When Ni3Sn-type Ti3In is calculated with DFT (r2SCAN), the C*ab is 3, the CIELAB lightness is 77, the CIELAB a* is 2, the yellowness (b*) is 1, the minimum plasma frequency over polarization directions is 1.57 eV and the middle principal plasma frequency normalised by the highest is 0.95.
When HfTiSb [#62] is calculated with DFT (r2SCAN), the C*ab is 3, the CIELAB lightness is 74, the CIELAB a* is 2, the yellowness (b*) is 2, the minimum plasma frequency over polarization directions is 1.39 eV and the middle principal plasma frequency normalised by the highest is 0.88.
We ran DFT (r2SCAN) on Nb8V [I4/mmm] and found that its C*ab is 2, its CIELAB a* is 1, its yellowness (b*) is 1, its minimum plasma frequency over polarization directions is 4.11 eV, its middle principal plasma frequency normalised by the highest is 0.99 and its visible light transmittance of a film 10 nm thick is 21 %.
When MnZn8 [#139] is calculated with DFT (r2SCAN), the C*ab is 2, the CIELAB lightness is 91, the CIELAB a* is 0.00, the yellowness (b*) is 2, the minimum plasma frequency over polarization directions is 3.61 eV and the middle principal plasma frequency normalised by the highest is 0.95.
We ran DFT (r2SCAN) on Zr4Co7Ge6 [#229] and found that its C*ab is 3, its CIELAB lightness is 78, its CIELAB a* is -1, its yellowness (b*) is 3, its minimum plasma frequency over polarization directions is 1.29 eV and its middle principal plasma frequency normalised by the highest is 0.91.
When Ta2V2AuC3 [#194] is calculated with DFT (r2SCAN), the C*ab is 4, the CIELAB lightness is 79, the CIELAB a* is 3, the yellowness (b*) is 2, the minimum plasma frequency over polarization directions is 1.78 eV and the middle principal plasma frequency normalised by the highest is 0.74.
We ran DFT (r2SCAN) on L21 Fe2MnSi and found that its C*ab is 4, its CIELAB lightness is 76, its CIELAB a* is 2, its yellowness (b*) is -4, its minimum plasma frequency over polarization directions is 1.21 eV and its middle principal plasma frequency normalised by the highest is 1.
We ran DFT (r2SCAN) on TiV2N [P4/nmm] and found that its C*ab is 4, its CIELAB lightness is 78, its CIELAB a* is 0.00, its yellowness (b*) is 4, its minimum plasma frequency over polarization directions is 1.93 eV and its middle principal plasma frequency normalised by the highest is 0.91.
When dichromium carbide (Cr2C) [#162] is calculated with DFT (r2SCAN), the C*ab is 1, the CIELAB lightness is 80, the CIELAB a* is 0.00, the yellowness (b*) is 1, the solar-weighted absorptance of a planar surface is 42 % and the visible light transmittance of a film 10 nm thick is 16 %.
When Nb2FeCo3 [#194] is calculated with DFT (r2SCAN), the C*ab is 3, the CIELAB lightness is 83, the CIELAB a* is 0.00, the yellowness (b*) is 3, the minimum plasma frequency over polarization directions is 1.70 eV and the middle principal plasma frequency normalised by the highest is 0.97.
We ran DFT (r2SCAN) on Cr4GeSe8 [#216] and found that its C*ab is 3, its CIELAB lightness is 65, its CIELAB a* is 3, its yellowness (b*) is 0.0, its solar-weighted absorptance of a planar surface is 65 % and its visible light transmittance of a film 10 nm thick is 42 %.